Computed values

amorphous phase of In-Ga-Zn-O with 2:1:2 cation stoichiometry, O atom (bonded to 2 In and 2 Zn; 3.01 Å from the defect) at an O vacancy holding one H (charge -1; as H on metal; the missing O was bonded to 1 In, 1 Ga and 1 Zn; nearest metals Ga at 1.8 Å, Zn at 2.0 Å, In at 2.5 Å, Zn at 3.0 Å and Zn at 3.3 Å) | HSE06 on r2SCAN geometries (remark: such values missed their lab check; a learned potential made the glass; it may ionize in a larger cell; metals trap two of the electrons, and in HSE06 such forms are almost never as stable as charge +1; includes a lasting rearrangement of the glass; the sign means little, as η is near 1) | ¹⁷O quadrupole coupling constant (C_Q) 1.60 MHz
low-density amorphous InGaZnO$_{4}$ (4.75 g/cm³), O atom (bonded to 1 In, 1 Ga and 2 Zn; 3.31 Å from the defect) at an O vacancy holding one H (charge +1; as H on metal; the missing O was bonded to 1 In and 2 Ga; nearest metals In at 2.0 Å, Ga at 2.7 Å, Ga at 2.9 Å, Zn at 3.2 Å and Zn at 3.3 Å) | LAK on r2SCAN geometries (remark: such values missed their lab check; a learned potential made the glass; includes a lasting rearrangement of the glass) | ¹⁷O quadrupole coupling constant (C_Q) -2.11 MHz
amorphous indium-zinc oxide (1:2 In:Zn), O atom (bonded to 3 In and 1 Zn at 2.01 to 2.24 Å), pristine, quenched model 2 | HSE06 on r2SCAN geometries (remark: such values missed their lab check; a learned potential made the glass) | ¹⁷O quadrupole coupling constant (C_Q) 3.49 MHz
amorphous gallium-zinc oxide (1:5 Ga:Zn), O atom (of a hydroxyl; neighbours Zn at 1.97 Å (which has 4 O), Zn at 2.05 Å (4 O), Zn at 2.06 Å (4 O); H at 0.980 Å; 0.98 Å from the defect) at interstitial H (charge -1; as a hydroxyl; nearest metals Zn at 2.5 Å, Zn at 2.6 Å, Zn at 2.7 Å, Zn at 3.0 Å and Zn at 3.0 Å) | r²SCAN (remark: such values missed their lab check; a learned potential made the glass; it may ionize in a larger cell; metals trap two of the electrons, and in HSE06 such forms are almost never as stable as charge +1) | ¹⁷O quadrupole coupling constant (C_Q) -5.58 MHz | quadrupolar asymmetry parameter η$_{Q}$ 0.28
amorphous In-Ga-Zn oxide (In:Ga:Zn = 1:1:2), O atom (bonded to 1 Ga and 3 Zn at 1.87 to 2.07 Å), defect-free, quenched sample 3 | HSE06 on r2SCAN geometries (remark: such values missed their lab check; a learned potential made the glass) | ¹⁷O quadrupole coupling constant (C_Q) -2.86 MHz
amorphous In-Zn oxide (In:Zn = 5:1), O atom (bonded to 2 In and 1 Zn at 2.04 to 2.08 Å), defect-free, quenched sample 2 | HSE06 on r2SCAN geometries (remark: such values missed their lab check; a learned potential made the glass) | ¹⁷O quadrupole coupling constant (C_Q) 2.87 MHz
amorphous indium-zinc oxide (2:1 In:Zn), O atom (bonded to 2 In and 2 Zn; 2.73 Å from the defect) at interstitial H (charge -1; as a hydroxyl; nearest metals Zn at 2.5 Å, Zn at 2.6 Å, In at 2.6 Å, In at 2.6 Å and In at 2.8 Å) | HSE06 on r2SCAN geometries (remark: such values missed their lab check; a learned potential made the glass; it may ionize in a larger cell; metals trap two of the electrons, and in HSE06 such forms are almost never as stable as charge +1; includes a lasting rearrangement of the glass) | ¹⁷O quadrupole coupling constant (C_Q) 1.76 MHz
amorphous phase of In-Ga-Zn-O with 5:1:3 cation stoichiometry, O atom (bonded to 1 Ga and 2 Zn at 1.82 to 1.95 Å), pristine, quenched model 3 | r²SCAN (remark: such values missed their lab check; a learned potential made the glass) | ¹⁷O quadrupole coupling constant (C_Q) -3.16 MHz | quadrupolar asymmetry parameter η$_{Q}$ 0.47
amorphous phase of In-Ga-Zn-O with 3:1:2 cation stoichiometry, O atom (bonded to 1 Ga and 3 Zn at 1.85 to 2.11 Å), pristine, quenched model 6 | LAK on r2SCAN geometries (remark: such values missed their lab check; a learned potential made the glass) | ¹⁷O quadrupole coupling constant (C_Q) -3.24 MHz
amorphous indium-gallium oxide (1:1 In:Ga), O atom (bonded to 3 In; 2.71 Å from the defect) at an O vacancy holding two H (charge 0; as two H on metals; the missing O was bonded to 2 In and 1 Ga; nearest metals Ga at 1.9 Å, In at 2.1 Å, In at 2.2 Å, Ga at 3.6 Å and In at 3.7 Å) | LAK on r2SCAN geometries (remark: such values missed their lab check; a learned potential made the glass) | ¹⁷O quadrupole coupling constant (C_Q) 4.18 MHz
amorphous indium-gallium oxide (1:5 In:Ga), O atom (bonded to 2 In and 2 Ga; 3.19 Å from the defect) at an O vacancy (charge 0; the missing O was bonded to 3 Ga; nearest metals Ga at 1.4 Å, Ga at 1.5 Å, Ga at 2.3 Å, Ga at 2.7 Å and Ga at 3.4 Å) | HSE06 on r2SCAN geometries (remark: such values missed their lab check; a learned potential made the glass; includes a lasting rearrangement of the glass) | ¹⁷O quadrupole coupling constant (C_Q) -2.07 MHz
amorphous indium-gallium oxide (1:2 In:Ga), O atom (bonded to 3 Ga; 3.70 Å from the defect) at an O vacancy holding two H (charge +2; as one H on metal and a hydroxyl; the missing O was bonded to 4 Ga; nearest metals Ga at 1.8 Å, Ga at 2.0 Å, Ga at 2.2 Å, Ga at 2.2 Å and Ga at 3.3 Å) | HSE06 on r2SCAN geometries (remark: such values missed their lab check; a learned potential made the glass) | ¹⁷O quadrupole coupling constant (C_Q) 4.38 MHz
amorphous phase of In-Ga-Zn-O with 2:2:1 cation stoichiometry, O atom (bonded to 1 In, 1 Ga and 2 Zn; 3.42 Å from the defect) at interstitial H (charge -1; as a hydroxyl; nearest metals Zn at 2.5 Å, In at 2.6 Å, In at 2.6 Å, Zn at 2.9 Å and Ga at 3.0 Å) | LAK on r2SCAN geometries (remark: such values missed their lab check; a learned potential made the glass; metals trap two of the electrons, and in HSE06 such forms are almost never as stable as charge +1; includes a lasting rearrangement of the glass) | ¹⁷O quadrupole coupling constant (C_Q) 1.81 MHz
amorphous phase of In-Ga-Zn-O with 1:1:4 cation stoichiometry, O atom (bonded to 1 Ga and 3 Zn at 1.86 to 2.03 Å), pristine, quenched model 3 | r²SCAN (remark: such values missed their lab check; a learned potential made the glass) | ¹⁷O quadrupole coupling constant (C_Q) -2.65 MHz | quadrupolar asymmetry parameter η$_{Q}$ 0.88
amorphous In-Ga-Zn oxide (In:Ga:Zn = 3:1:1), O atom (bonded to 2 In and 1 Zn; to 3 In and 1 Zn without the defect; 3.02 Å from the defect) at an O vacancy holding one H (charge -1; as H on metal; the missing O was bonded to 3 In and 1 Ga; nearest metals Ga at 1.7 Å, In at 2.4 Å, In at 2.6 Å, In at 2.9 Å and In at 3.4 Å) | r²SCAN (remark: such values missed their lab check; a learned potential made the glass; it may ionize in a larger cell; metals trap two of the electrons, and in HSE06 such forms are almost never as stable as charge +1; includes a lasting rearrangement of the glass) | ¹⁷O quadrupole coupling constant (C_Q) 5.80 MHz | quadrupolar asymmetry parameter η$_{Q}$ 0.77
amorphous indium-gallium oxide (3:1 In:Ga), O atom (bonded to 3 In; 2.54 Å from the defect) at an O vacancy holding one H (charge -1; as H on metal; the missing O was bonded to 4 In; nearest metals Ga at 1.6 Å, In at 2.2 Å, In at 2.3 Å, In at 2.6 Å and In at 3.7 Å) | HSE06 on r2SCAN geometries (remark: such values missed their lab check; a learned potential made the glass; it may ionize in a larger cell; metals trap two of the electrons, and in HSE06 such forms are almost never as stable as charge +1) | ¹⁷O quadrupole coupling constant (C_Q) 5.07 MHz
amorphous phase of In-Ga-Zn-O with 4:1:1 cation stoichiometry, O atom (bonded to 2 In and 1 Ga; 3.14 Å from the defect) at interstitial H (charge +1; as a hydroxyl; nearest metals In at 2.4 Å, In at 2.8 Å, In at 2.8 Å, In at 2.9 Å and Ga at 3.0 Å) | LAK on r2SCAN geometries (remark: such values missed their lab check; a learned potential made the glass) | ¹⁷O quadrupole coupling constant (C_Q) 4.93 MHz
amorphous In-Zn oxide (In:Zn = 1:3), O atom (bonded to 2 In and 2 Zn; 2.99 Å from the defect) at an O vacancy holding two H (charge +2; as one H on metal and a hydroxyl; the missing O was bonded to 2 In and 2 Zn; nearest metals Zn at 1.8 Å, Zn at 2.3 Å, In at 2.5 Å, In at 2.6 Å and Zn at 2.8 Å) | r²SCAN (remark: such values missed their lab check; a learned potential made the glass) | ¹⁷O quadrupole coupling constant (C_Q) -2.94 MHz | quadrupolar asymmetry parameter η$_{Q}$ 0.65
amorphous phase of In-Ga-Zn-O with 2:1:1 cation stoichiometry, O atom (bonded to 3 In and 1 Ga; 3.13 Å from the defect) at an O vacancy (charge 0; the missing O was bonded to 2 In and 1 Ga; nearest metals Ga at 1.6 Å, In at 1.7 Å, In at 2.2 Å, Zn at 3.8 Å and In at 3.9 Å) | HSE06 on r2SCAN geometries (remark: such values missed their lab check; a learned potential made the glass) | ¹⁷O quadrupole coupling constant (C_Q) -2.26 MHz
amorphous In-Ga-Zn oxide (In:Ga:Zn = 5:1:6), O atom (bonded to 1 In and 3 Zn at 1.93 to 2.20 Å), defect-free, quenched sample 2 | LAK on r2SCAN geometries (remark: such values missed their lab check; a learned potential made the glass) | ¹⁷O quadrupole coupling constant (C_Q) -2.21 MHz
amorphous gallium-zinc oxide (1:1 Ga:Zn), O atom (bonded to 1 Ga and 2 Zn at 1.80 to 1.96 Å), pristine, quenched model 2 | r²SCAN (remark: such values missed their lab check; a learned potential made the glass; the sign means little, as η is near 1) | ¹⁷O quadrupole coupling constant (C_Q) -4.39 MHz | quadrupolar asymmetry parameter η$_{Q}$ 1
amorphous Ga2O3, O atom (bonded to 3 Ga at 1.83 to 2.01 Å), defect-free, quenched sample 2 | LAK on r2SCAN geometries (remark: such values missed their lab check; a learned potential made the glass) | ¹⁷O quadrupole coupling constant (C_Q) 5.04 MHz
amorphous indium-zinc oxide (1:5 In:Zn), O atom (bonded to 2 In and 2 Zn; 3.16 Å from the defect) at an O vacancy (charge 0; the missing O was bonded to 3 In; nearest metals In at 1.8 Å, In at 1.9 Å, In at 2.3 Å, Zn at 3.1 Å and Zn at 3.2 Å) | r²SCAN (remark: such values missed their lab check; a learned potential made the glass) | ¹⁷O quadrupole coupling constant (C_Q) -2.63 MHz | quadrupolar asymmetry parameter η$_{Q}$ 0.62
amorphous phase of In-Ga-Zn-O with 4:2:3 cation stoichiometry, O atom (bonded to 1 In and 2 Ga at 1.85 to 2.05 Å), pristine, quenched model 1 | LAK on r2SCAN geometries (remark: such values missed their lab check; a learned potential made the glass) | ¹⁷O quadrupole coupling constant (C_Q) 5.48 MHz